Simulation summary

Task: estimate the rev-vdW-DF2 result for a two-dimensional structure of SnGeSeTe in Pm (2 layers) (remark: doubtful).
Answer: EA 3.7 eV

Task: estimate the DFT (PBEsol) result for a neutral vacant oxygen site (site 3 of 4) in GeSi<sub>3</sub>O<sub>8</sub> in P2/m (48-atom cell, from the pure elements) (remark: doubtful).
Answer: formation enthalpy 6.6 eV

Q: What does DFT (PBEsol) give for Te<sub>5</sub>Se<sub>3</sub> in I4/mmm?
A: The V/N is 28 Å^3/atom.

Q: What does PET-MAD-S 1.6 (machine-learned potential) give for the (010) face of Sn<sub>2</sub>PbSi in P2<sub>1</sub>/m (6.7 Å film)?
A: The E<sub>surf</sub> is 0.7 J/m².

Task: estimate the DFT (r2SCAN) result for a neutral phosphorus interstitial in Al<sub>3</sub>PAs<sub>2</sub> in Imm2 (54-atom cell).
Answer: maximum atomic displacement in the host lattice 0.684 angstrom

Q: What does PET-OMat-S (machine-learned potential) give for a neutral platinum antisite on the silicon site in PtPdSi in I-4m2 (24-atom cell, from the pure elements) (remark: doubtful)?
A: The formation enthalpy is 2.8 eV.

Task: estimate the DFT (r2SCAN) result for neutral nitrogen at an interstitial site in C54 titanium disilicide in Fddd (under -3% of biaxial strain in the (010) plane, 36-atom cell, Si-rich) (remark: doubtful: it includes the strain energy of another functional's geometry).
Answer: formation enthalpy 1.3 eV

Task: estimate the r2SCAN+rVV10 result for the (001) face of rocksalt titanium carbide in Fm-3m (12.9 Å film) (remark: doubtful: it includes the strain energy of another functional's geometry).
Answer: E<sub>surf</sub> 2.1 J/m²
Measurements on TiC (Fm-3m) find a mean surface energy of 1.19 J/m² (face).

Q: What does DFT (PBE) give for TiCoNi<sub>2</sub>Al<sub>2</sub> in P3m1?
A: The DOS near E<sub>F</sub> (about ±0.2 eV) is 0.803 states/eV per atom.

Q: What does PBE0@PBE give for a two-dimensional structure of tin monoxide in Pmn2<sub>1</sub> (2 layers)?
A: The ionization energy is 6.1 eV.
Experimentally, SnO (P4/nmm) has an ionisation energy of 4.65 eV (film, p-type, measured in air, photoelectron spectroscopy in air).

Q: What does DFT (PBE) give for the (100) face of Mg<sub>5</sub>CdO<sub>6</sub> in C2/m (9.2 Å film)?
A: The ionization energy is 4.4 eV.

Q: What does DFT (PBEsol) give for TiSi<sub>3</sub>C<sub>4</sub> in P3m1?
A: The lattice parameter along the a axis is 3.135 angstrom, the c-axis lattice parameter is 10.31 angstrom, the ρ<sub>calc</sub> is 3.408 g/cm3, the nearest-neighbor distance averaged over all atoms is 1.901 angstrom and the minimum interatomic distance is 1.864 angstrom.